We ran HSE06 ΔSCF on r2SCAN geometries on a pair made of a Te substitutional on As and an As monovacancy in GaAs (charge +2, atom: Te with 4 Ga at 2.66 to 2.94 Å, part of the defect) (remark: such values missed their lab check, which had only other elements; one k-point can split like atoms by about 0.3 eV) and found that its core-level Te 3d binding-energy shift (relative to Te on As's site at charge +1) is 0.03 eV.
When a pair made of a substitutional Ge impurity and a substitutional Te impurity in Si (charge 0, atom: Te with 3 Si at 2.63 to 2.66 Å and 1 Ge at 2.76 Å, part of the defect) is calculated with HSE06 ΔSCF on r2SCAN geometries (remark: such values missed their lab check, which had only other elements; one k-point can split like atoms by about 0.3 eV; less sure, as charge may have moved towards the hole), the core-level Te 3d binding-energy shift (relative to Te on Si's site at charge +2) is -1.34 eV.
We ran PBEsol ΔSCF on r2SCAN geometries on a Na substitutional on Cd in CdTe (charge -1, atom: Te with 3 Cd at 2.79 Å and 1 Na at 2.95 Å, 2.9 Å from the defect) (remark: such values missed their lab check, which had only other elements) and found that its core-level Te 3d binding-energy shift (relative to the perfect crystal) is -0.61 eV.